DFT results

Task: estimate the r2SCAN+rVV10 result for PS2 (C2).
Answer: electrons per atom (filled shells, P 3p) 2.9, electrons per atom (filled shells, S 3p) 4.3 and band centre from the valence band top (filled shells, S 3p) -3.25 eV

Task: estimate the r2SCAN result for RhY3O6 (R-3).
Answer: energy above hull 32 meV/atom, cohesive energy 6.61 eV/atom and density 5.66 g/cm³

Task: estimate the r2SCAN result for GaKP2O7 (P2_1/c).
Answer: calculated band gap 5.49 eV

Q: What does r2SCAN give for Ga4Zn3NiCa2 (P-4m2)?
A: The states at the Fermi level per eV per atom of its element (Ca 3d) is 0.40, the states at the Fermi level per eV per atom of its element (Ni 3d) is 0.73, the states at the Fermi level per eV per atom of its element (Zn 3d) is 0.015, the states at the Fermi level per eV per atom of its element (Ga 4s) is 0.057 and the states at the Fermi level per eV per atom of its element (Ga 4p) is 0.45.